Calculated properties

rev-vdW-DF2//r2SCAN+rVV10 predicts that the etch step (*Ge)(*Si)GeCl2 → the surface without it + GeCl2(g) (GeCl2 leaving; once the site has reacted with 1 HCl) on dimerized Si0.5Ge0.5(100)-(2×1) with all dimer atoms singly capped by chlorine (at the Ge that starts bonded to Cl at 2.17, Cl at 2.18, Si at 2.41 and Ge at 2.45 Å, whose 2.41 Å bond breaks, whose 2.45 Å bond breaks, 1.22 nm² cell) (remark: r2SCAN+rVV10 missed its lab check on desorption; includes the strain of a crowded layer; one random arrangement of the alloy) has a reaction energy (to the separated products) of 1.31 eV and a desorption energy of the gaseous product of 0.57 eV. r2SCAN+rVV10//rev-vdW-DF2 predicts that the reaction Co(acac)2* → Co(acac)* + acac* on Co/Si-terminated CoSi2(110) (acac: acetylacetonate) (remark: this method puts whole depositions too far uphill; may be bound too weakly, as this method favours another spin) has a reaction energy (each species adsorbed separately) of -1.48 eV. HSE06-D3(BJ)//r2SCAN+rVV10 predicts that the reaction NH2* + N2H4 → NHNH2* + NH3 (surface group's replacement) on amorphous Si2N2O with 1.7 NH2, 3.4 OH and 3.4 NH per nm² (1.18 nm² cell) (remark: not checked against measurements; its edge-sharing tetrahedra may be unusually reactive; one patch of a glass that a learned potential made) has a reaction energy (from the separated reactants to the separated products) of -0.07 eV, a reaction energy (from the separated reactants to the adsorbed products, before desorption) of -0.58 eV and a desorption energy of the gaseous product of 0.51 eV. RPBE//rev-vdW-DF2 predicts that the elementary step cyclo[CH2CHCHCHCHCHCHCH]* + O* -> cyclo[CCHCH2CHCHCHCHCH]* + OH* on the Rh(100) surface (remark: not checked against measurements) has a reaction energy (each species adsorbed separately) of 0.22 eV. RPBE//rev-vdW-DF2 gives bond cleavage in SiH3Cl* yielding SiH2Cl* and H* on the Co/Si-terminated (100) facet of CoSi decorated with Si adatoms at 13.7 nm⁻² (1.17 nm² cell) (remark: not checked against measurements) a reaction energy (each species adsorbed separately) of -1.22 eV. optB88-vdW//rev-vdW-DF2 gives the reaction CH3CH2I* → CH3CHI* + H* on Ru(0001) precovered with 9.8 O per nm² (1.02 nm² cell) (remark: not checked against measurements) a reaction energy (each species adsorbed separately) of 0.72 eV. r2SCAN+rVV10//rev-vdW-DF2 predicts that the elementary step Al(CH3)3* + * → Al(CH3)2* + CH3* on Al-terminated Ni2Al3(10-11) (remark: this method puts whole depositions too far uphill) has a reaction energy (each species adsorbed separately) of -0.64 eV. RPBE//rev-vdW-DF2 predicts that the reaction IrCp(CO)2* + O* → Ir(cyclo[CCHCHCHCH])(CO)2* + OH* on Ir(100) (remark: this method puts whole depositions too far uphill; an adsorbate's ring lies on the surface, and has nearly left its metal) has a reaction energy (each species adsorbed separately) of -0.63 eV. rev-vdW-DF2 predicts that the reaction Si3H8* + F* → SiH3SiH2SiH2* + HF* on Si-terminated PtSi(011) (axes b < a < c) precovered with 5.1 F per nm² (1.58 nm² cell) (remark: not checked against measurements; it may split as it lands; the surface itself rearranges) has a reaction energy (each species adsorbed separately) of 0.54 eV. rev-vdW-DF2 on r2SCAN+rVV10 geometries gives the reaction Y-O + HCl → Y-Cl + H-O of one molecule with one Y-O bond in non-crystalline Y2O3 (mean over 3 typical bonds) (remark: the same calculation in r2SCAN+rVV10 missed its lab check on reaction energies; a learned potential made the glass; the search is unsure in glasses with a metal; at some sites the attacked bond doesn't fully break; at some sites it includes a lasting rearrangement of the glass) a reaction energy (from the free gas and the empty glass, negative if favourable) of -0.27 eV. r2SCAN on r2SCAN+rVV10 geometries gives the reaction La-O + HBr → La-Br + H-O of one molecule with one La-O bond in non-crystalline La2Si2O7 (at one 2.4 Å bond picked for a low transition state, with the attacked La bonded to 9 O, and the leaving O to 1 Si and 2 La at angles of 103° and 134° to the bond) (remark: the same calculation in r2SCAN+rVV10 missed its lab check on reaction energies; a learned potential made the glass; other bonds change too; the search is unsure in glasses with a metal; the molecule falls apart with no barrier; the attacked bond doesn't fully break) a reaction energy (from the free gas and the empty glass, negative if favourable) of -1.17 eV. rev-vdW-DF2 predicts that Ta(CH3O)(NH2)* → Ta(CH3O)* + NH2* on TaN(10-11) (ε phase, N-term.) (remark: this method puts whole depositions too far uphill) has a reaction energy (each species adsorbed separately) of -0.12 eV. RPBE//rev-vdW-DF2 gives the reaction RuH2(PF3)4* + H* → RuH(PF3)4* + H2* on Al/Ru-terminated RuAl(110) (remark: this method puts whole depositions too far uphill; a pose with a barely broken bond is lower) a reaction energy (each species adsorbed separately) of -0.73 eV. r2SCAN+rVV10//rev-vdW-DF2 predicts that CHC* → C2* + H* on Si/Ti-terminated Ti5Si3(0001) (remark: not checked against measurements; run without spin, with rev-vdW-DF2's change with spin added; the program warned about an electronic state; an adsorbed atom has sunk below the surface) has a reaction energy (each species adsorbed separately) of -1.44 eV. RPBE//r2SCAN+rVV10 gives the reaction N-AlCl2* + NH3 + NH3 → N-AlCl(NH2)* + NH3·HCl (co-reactant's ligand exchange; following N-H* + AlCl3 → N-AlCl2* + HCl; the grafted Al is bonded to one N and two NH2 of the surface) on AlN(10-10) surface with one NH2 bonded to each topmost Al atom and one H to each topmost N atom (0.93 nm² cell) (remark: not checked against measurements; other bonds change too) a reaction energy (from the separated reactants to the adsorbed products, before desorption) of 0.46 eV. RPBE//r2SCAN+rVV10 gives the reaction SiCl3* + H* → SiCl2* + HCl(g) (elimination from an adsorbed fragment; the group's Cl leaves with the other site's H) at two neighbouring atoms of a step's edge (Si-SiCl3 and Si-H) on stepped silicon (001)-(2×1) surface, nonrebonded SB edge structure, all other surface sites capped by H (4.73 nm² cell) (remark: not checked against measurements; the path's product lies well above the lowest) a reaction energy (to the separated products) of 2.38 eV, a reaction energy (to the adsorbed products, before desorption) of 2.46 eV and a desorption energy of the gaseous product of -0.07 eV. r2SCAN+rVV10//rev-vdW-DF2 predicts that the reaction MoH2Cp2* + H* → MoH2(Cp)* + CpH* on Mo/Si-terminated tetragonal MoSi2(110) (remark: this method puts whole depositions too far uphill) has a reaction energy (each species adsorbed separately) of -0.89 eV. r2SCAN+rVV10//rev-vdW-DF2 predicts that the reaction dmap* → CH3N(CH3)CH2C(CH3)O* + H* on Ni-terminated δ-Ni2Si(100) (axes b < a < c) precovered with 15.3 Si per nm² (1.05 nm² cell, dmap: 1-dimethylamino-2-propoxide) (remark: not checked against measurements; the surface itself rearranges) has a reaction energy (each species adsorbed separately) of 0.29 eV. optB88-vdW//rev-vdW-DF2 predicts that HCOOH* dissociation to HCOO* and H* on the Mo(321) surface at a Cp precoverage of 2.4 nm⁻² (1.67 nm² cell) (remark: not checked against measurements; the layer has a lower arrangement that the search missed) has a reaction energy (each species adsorbed separately) of -1.31 eV. RPBE//rev-vdW-DF2 predicts that the reaction Al(N(CH3)2)(Cp)* → Al(N(CH3)2)* + (Cp)* on Al/Cu-terminated η2-CuAl(001) (axes b < c < a) (remark: this method puts whole depositions too far uphill) has a reaction energy (each species adsorbed separately) of -0.02 eV. RPBE//r2SCAN+rVV10 gives the reaction C2H5* → H* + C2H4(g) (β-hydride elimination; the group's β H atom goes to a surface Sb atom that is bonded to its site) at two bonded surface atoms (Al-C2H5 and bare Sb) on otherwise bare AlSb(110) (1.61 nm² cell) (remark: not checked against measurements) a reaction energy (to the separated products) of 1.59 eV, a reaction energy (to the adsorbed products, before desorption) of 1.42 eV and a desorption energy of the gaseous product of 0.17 eV. HSE06-D3(BJ)//r2SCAN+rVV10 gives the reaction SiH2Cl* → SiH2* + Cl* (decomposition of an adsorbed fragment; the group's Cl moves to a surface Si atom that is three or more bonds from its site, and its Si atom bonds to a surface Si atom that is two bonds from its site) at the two atoms of one dimer (Si-SiH2Cl and Si-Cl) on otherwise clean Si(001)-2×1, with one C atom in the nearest like top site that isn't bonded to the site (2.36 nm² cell) (remark: not checked against measurements; a state with two lone dangling bonds may have a lower, spin-polarized form; the reference surface relaxed to a lower form) a reaction energy of -0.41 eV. RPBE//rev-vdW-DF2 gives the reaction Si2H6* → 2 SiH3* on Ru/Si-terminated CsCl-type RuSi(110) precovered with 6.2 CO per nm² (0.97 nm² cell) (remark: not checked against measurements; an adsorbate has partly split; an adsorbed state may be short-lived; it may split as it lands) a reaction energy (each species adsorbed separately) of -1.48 eV. RPBE//rev-vdW-DF2 predicts that BF3* → BF2* + F* on Pt(111) (remark: not checked against measurements) has a reaction energy (each species adsorbed separately) of 1.49 eV.